Simulation summary

Task: estimate the RPBE result for O on Se's site next to a vacancy of W in 2H-WSe2 (P63/mmc) (2H polytype, at the measured lattice, charge -1, Cs symmetry, local vibrational mode: the 2nd highest of 4, an asymmetric W-O-W stretch) (remark: the ground state's spin is unsure).
Answer: harmonic wavenumber 450 cm-1

Q: What does r²SCAN+rVV10 give for the band of the torsion of OH bonded to Si (2 modes per cell) at the reacting site after the step O-H* + HfCl4 → O-HfCl3* + HCl on Si(111), with one OH on each top Si atom (1.2 nm² cell) (remark: an idealized termination; the product may have lower forms)?
A: The harmonic wavenumber of the band's lowest mode is 489 cm-1 and the harmonic wavenumber of the band's highest mode is 522 cm-1.

Task: estimate the DD-PBE0 on HSE06 geometries result for As on N's site next to Be on Ga's site in wurtzite GaN (P63mc) (charge 0, spin 1/2, about Cs symmetry, nucleus: Ga with 4 N at 1.94 to 1.95 Å, 4.77 Å from the atom with the most spin, mean of 2 alike) (remark: the sign means little, as η is near 1).
Answer: quadrupole coupling eQVzz/h of ⁶⁹Ga 3.16 MHz

Q: What does HSE06 ΔSCF on r²SCAN+rVV10 geometries give for a Ga atom (in C2H5Ga; bonded to C, and to 4 O of the surface) of the adsorbed product of the step O-H* + O-GaEt2* → (O)2GaEt* + C2H6 (earlier: GaEt3 binds at O-H and loses Et as C2H6) on hydroxylated (010) face of beta-Ga2O3 bearing 5.8 terminal and 5.8 bridging OH groups per square nanometer (surface concentration Γ = 0.73 nm⁻²) (remark: its lab check passed, but had no case like this; its calibration, in a metal, may not carry over; the product may have lower forms)?
A: The core-level Ga 2p3/2 binding energy (from the vacuum level of the adsorbate-free surface, calibrated to one measured line) is 1122.19 eV.

Q: What does r²SCAN ΔSCF on HSE06 geometries give for a Si atom (bonded to 2 O at 1.61 to 1.62 Å and 2 Si at 2.30 to 2.33 Å; bonded to the added O; 1.1 Å into the Si from the interface) at interstitial O (charge 0; 0.7 Å into the Si from the interface) in a stack of SiO2 on Si(110) (remark: atoms' shifts narrowly missed their lab check; one small model of the interface; the frozen core made Si's shifts 12% too large in test molecules)?
A: The core-level Si 2p binding-energy shift (relative to the mean line inside the Si without the defect) is 1.19 eV.

Q: What does r²SCAN+rVV10 give for Zn_5/NiAl(110) (clean surface) (lowest-energy structure found, unreacted with the surface) (remark: this method missed its lab check; the flat form isn't level)?
A: The binding energy per atom against isolated adatoms (positive if bound) is 0.14 eV, the energy per atom relative to the bulk metal is 0.03 eV, the binding energy per atom against free atoms (positive if bound) is 1.66 eV and the energy to split into adsorbed clusters of 3 and 2 atoms is 0.48 eV.

Task: estimate the HSE06-D3(BJ)//r²SCAN+rVV10 result for the reaction Ga(OH)2* + F* + H2O(g) → Ga(OH)3* + HF(g) at a top Ga atom (originally bonded to 5 F) on GaF3(01-12) surface at its five-coordinated site (2.01 nm² surface cell) (remark: not checked against measurements).
Answer: reaction energy of the ligand's uptake 0.06 eV

Task: estimate the LAK on r²SCAN geometries result for an O atom (bonded to 3 Ga; to 3 Ga and 1 Zn without the defect; 2.04 Å from the defect) at interstitial H (charge +1; as a hydroxyl; nearest metals Ga at 2.3 Å, Zn at 2.5 Å, Zn at 2.5 Å, Ga at 2.9 Å and Ga at 3.1 Å) in amorphous Ga-Zn oxide (Ga:Zn = 2:1) (remark: such values missed their lab check; a learned potential made the glass).
Answer: quadrupole coupling C_Q of ¹⁷O 4.28 MHz

Task: estimate the hybrid DFT (HSE06) result for Sn on Si's site next to Zr on Si's site in α-quartz SiO2 (P3221) (in its lowest form at each charge) (remark: the pair may not be bound; not checked against measurements).
Answer: lowest principal value of the elastic dipole (positive if it expands the crystal) (charge 0) 3.8 eV, middle principal value of the elastic dipole (positive if it expands the crystal) (charge 0) 4.9 eV and highest principal value of the elastic dipole (positive if it expands the crystal) (charge 0) 12.4 eV

Q: What does RPBE on r²SCAN geometries give for the recoil ejection of OH from the surface of rearranged form of amorphous HfO2 with F, then modified (added HF: 3.3 per nm²) (OH launched as a whole along the outward normal, its O having 3 bonds to surface Hf and lying 3.07 Å below the outermost atom, 1.19 nm² surface cell, T = 0 K) (remark: not checked against measurements; a learned potential made the glass)?
A: The frozen-atom removal energy (to take neutral OH far away with every atom frozen) is 6.02 eV.

Task: estimate the r²SCAN+rVV10 result for the reaction N-H* + SiHMe(OEt)2 → N-SiHMe(OEt)* + EtOH (first ligand exchange) on β-Si3N4(0001) surface with 6.0 NH2/nm² and 6.0 NH/nm² (1.50 nm² supercell) (remark: charges from the smooth valence density).
Answer: Bader charge of the reacting N atom at the transition state -1.91 e, Bader charge of the reacting H atom at the transition state 0.57 e, Bader charge of the reacting Si atom at the transition state 2.92 e and Bader charge of the reacting O atom at the transition state -1.25 e

Q: What does harmonic transition-state theory on optB88-vdW//rev-vdW-DF2 give for the step 1,3-cyclohexadiene* → cyclo[CH2CHCHCHCHCH]* + H* on Mo(110) bearing a precoverage of 2.7 CH2CHCH2 per nm² (1.12 nm² cell, chd: 1,3-cyclohexadiene) (remark: the same calculation in rev-vdW-DF2 missed its lab check on clean surfaces' barriers; the layer rearranges into a higher form than its reference, and a lower one may exist; may be too fast, as any rise to the separated fragments isn't counted)?
A: The log10 of the forward rate constant in s⁻¹ (200 °C) is 11.4, the log10 of the forward rate constant in s⁻¹ (300 °C) is 11.7 and the log10 of the forward rate constant in s⁻¹ (400 °C) is 11.9.

Q: What does r²SCAN-D4/SMD//B3LYP-D4 give for Ga–Sb bond cleavage in Ga(OH)2(H2O)-SbH2 (a cluster model of GaSb) by HF in aqueous solution (3 additional explicit water molecules, 1 M etchant, pathway in which the metal first binds the incoming group) (remark: this method missed its lab check; includes the metal's uptake of water; the metal may hold too few waters)?
A: The Gibbs energy of the product complex relative to the separated reactants (25 °C) is -11.7 kJ/mol.

Q: What does hybrid DFT (HSE06) give for a Si dangling bond (backed by two Si and one Ge, a model of the Pb1 centre) near the interface of SiO2 on Si0.75Ge0.25(001) strained to the silicon lattice (1.0 Å into the Si0.75Ge0.25 from interface 1, total charge -1, reaction: Si-H → bare Si + H in a nearby bond) (remark: one path at one site in one model; the products have a lower arrangement; this method missed its lab check)?
A: The reverse barrier is 0.32 eV.

Q: What does HSE06-D3(BJ)//r²SCAN+rVV10 give for the reaction Si3H8(g) → SiH(SiH3)2* + H* (dissociative adsorption; SiH(SiH3)2 goes to the Sn atom and H to the Ge atom) at the two atoms of one dimer (bare Ge and bare Sn) on clean Ge(001)-2×1 (2.56 nm² cell) (remark: r2SCAN+rVV10 missed its lab check on barriers; a lower path may exist; the saddle covers only part of the step)?
A: The activation barrier (from the adsorbed state) is 0.56 eV and the transition-state energy (relative to the separated reactants) is -0.39 eV.

Q: What does r²SCAN+rVV10 give for the band of the rock of CH2 bonded to two C (mixed with the rock of CH3 bonded to C; one mode per cell) at the reacting site after the step O-H* + Ru(EtCp)2 → O-Ru(EtCp)* + EtCpH on hydroxylated α-Al2O3(0001), with 15.3 bridging OH per nm² (1.4 nm² cell) (remark: such values missed their lab check in r2SCAN+rVV10; the product may have lower forms)?
A: The harmonic wavenumber is 788 cm-1.

Q: What does transition-state theory with Eckart tunneling on ωB97M-V//ωB97X-D3(BJ) give for the ligand-exchange pathway from WH(O)F3 + BH3 to WH2(O)F2 + BH2F in the gas phase (remark: not checked against measurements; in ωB97M-V at 300 °C it's limited by collisions, so only an upper bound; overstated, as the saddle lies below the reactants)?
A: The log10 of the rate constant in cm³ molecule⁻¹ s⁻¹ (100 °C, high-pressure limit) is -9.2, the log10 of the rate constant in cm³ molecule⁻¹ s⁻¹ (200 °C, high-pressure limit) is -9.2, the log10 of the rate constant in cm³ molecule⁻¹ s⁻¹ (300 °C, high-pressure limit) is -9.2 and the log10 of the rate constant in cm³ molecule⁻¹ s⁻¹ (400 °C, high-pressure limit) is -9.3.

Q: What does RPBE give for Si_2O≡Si dangling bond near the Si(001)/HfSiO4 interface (0.7 Å into the Si from interface 1, the upper (001) face of Si against HfSiO4, total charge 0, reaction: among the atoms of Si• + HCl, a step that breaks O-Hf and O-H and forms Si-H and Si-Cl) (remark: one path at one site in one model; a more direct path may be much lower; not checked against measurements)?
A: The reverse barrier is 1.11 eV.

Task: estimate the ωB97X-D3(BJ) result for the product-complex minimum on the gas-phase potential energy surface for the protolysis Ir(OH)2F4 + H2O → Ir(OH)3F3 + HF (multiplicity = 4).
Answer: entropy at 298 K and 1 bar relative to the separated reactants -146.7 J/(mol K), total Hirshfeld charge on the first reactant's atoms -0.17 e and net spin population on the first reactant's atoms 2.63

Task: estimate the DFT (r2SCAN) result for Cl diffusion along the coincidence interface of W(001) with TiN(001) (8:9 coincidence cell, rotation angle 45°, TiN strained by -0.2% and -0.2%) (remark: this method missed its lab check; an idealized interface).
Answer: activation energy including any defect formation (along [010]) 2.89 eV

Q: What does DFT (r2SCAN) give for a Sc substitutional on W in tetragonal WSi2 (I4/mmm, no. 139) (Δμ_i ≤ 0 and vacancy E_f ≥ 0 as the only bounds on the rich limits, no limits from other compounds) (remark: not checked against measurements; may not be converged with the cell's size)?
A: The solution energy (W-rich, Sc from bulk Sc) is 1.10 eV and the solution energy (Si-rich, Sc from bulk Sc) is 0.17 eV.

Task: estimate the PBEsol on r²SCAN geometries result for vacancy-mediated migration of Au in cubic AlRh (Pm-3m, no. 221) (replacing rhodium, with a rhodium-site vacancy as its partner) (remark: not checked against measurements).
Answer: solute-vacancy binding energy (positive if they attract) 0.38 eV

Q: What does r²SCAN+rVV10 give for a wurtzite-phase GaN(0001) layer between two vanadium (110) contacts held at the same potential (8 cation planes thick, bcc V strained to fit the film, single domain, planes counted from the interface that the polarization points away from) (remark: not checked against measurements; an interface reacted)?
A: The mean cation Bader charge in cation plane 1 is 0.89 e, the mean cation Bader charge in cation plane 2 is 1.61 e, the mean cation Bader charge in cation plane 3 is 1.62 e, the mean cation Bader charge in cation plane 4 is 1.62 e, the mean cation Bader charge in cation plane 5 is 1.62 e and the mean cation Bader charge in cation plane 6 is 1.62 e.

Q: What does ωB97X-D3(BJ) give for the gas-phase ligand exchange MoCp2Cl2 + AlCl3 → MoCpCl3 + AlCpCl2?
A: The reaction entropy at 298 K and 1 bar is 50.4 J/(mol K) and the zero-point contribution to the reaction enthalpy is -6.8 kJ/mol.